## interstitial O atom in the vicinity of the a-HfO2/a-In2O3 interface, 2.3 Å from interface 2 in a-In2O3, coordinated by 1 In and 1 O in the +2 charge state and by 3 In in the -2 charge state
HSE06 results
remark: one site in one model; shallow levels aren't counted; the defect moves or rebonds away from this site; its depth differs with its charge
equilibrium trap charge state with E_F at E_v of a-In2O3: 2 e
stable charge state with the Fermi level at the conduction band minimum of a-In2O3: -2 e